We ran B3LYP-D4/C-PCM with no outer waters on [TiO(OH)₄]²⁻ dissolved in water (distorted tetragonal pyramidal, singlet) and found that its d(Ti–O_oxo) is 1.699 Å and its titanium–hydroxide bond length is 1.986 Å.